DFT results

## InGaZnO4 quenched into the amorphous state at 270 K ps⁻¹, O atom (bonded to 4 In; to 3 In without the defect; 3.70 Å from the defect) at an O vacancy holding one H (charge -1; as H on metal; the missing O was bonded to 1 In, 1 Ga and 2 Zn; nearest metals Zn at 1.8 Å, In at 2.0 Å, Ga at 2.2 Å, Zn at 2.3 Å and In at 3.4 Å)
LAK on r2SCAN geometries results
remark: such values missed their lab check; a learned potential made the glass; it may ionize in a larger cell; metals trap two of the electrons, and in HSE06 such forms are almost never as stable as charge +1; includes a lasting rearrangement of the glass
¹⁷O QCC (C_Q): 3.98 MHz